Simulation summary

LAK on r²SCAN geometries run on amorphous InGaZnO4 of low density (5.53 g/cm³), In atom (bonded to 5 O; 3.33 Å from the defect) at interstitial H (charge -1; as a hydroxyl; nearest metals In at 2.6 Å, In at 2.7 Å, In at 2.9 Å, Ga at 3.1 Å and In at 3.3 Å) (remark: such values missed their lab check, which had only other elements; a learned potential made the glass; metals trap two of the electrons, and in HSE06 such forms are almost never as stable as charge +1) finished: QCC C_Q for In-115 = -190 MHz